First-principles data

NbMnPt2 (P4/mmm) was studied in DFT (r2SCAN), where its perceptual lightness L* equals 82, its a* value equals -2, its CIELAB b* equals 2 and its CIELAB chroma C* equals 3. Within DFT (r2SCAN), Ru2AlSn (P4/mmm, tetragonal) is found to have a perceptual lightness L* of 71, an a* value of -3, a CIELAB b* of -3 and a CIELAB chroma C* of 4. La2Rh5Ga2Sn (P4/mbm) was studied in DFT (r2SCAN), where its perceptual lightness L* equals 76, its a* value equals 0.00, its CIELAB b* equals 9 and its CIELAB chroma C* equals 9. Within DFT (r2SCAN), Mg8Ir2Au (C2/m, monoclinic) is found to have a perceptual lightness L* of 81, an a* value of 3, a CIELAB b* of -1 and a CIELAB chroma C* of 3.